Int2 (Si(OH)<sub>3</sub>-OSiH<sub>3</sub> + HF, Si–O cleavage, SiO<sub>2</sub> cluster model, aq.), 2 further explicit waters, etchant at 1 mol/L, associative path; at this point: adduct by ωB97M-V/SMD//B3LYP-D4 -> Wiberg bond index (WBI) for the Si-O bond to the departing group 0.38, IAO atomic charge at the Si centre 1.93 e, intrinsic atomic orbital (IAO) charge of the departing oxygen -0.85 e, Wiberg bond order (WBO) of the new silicon–fluorine bond 0.52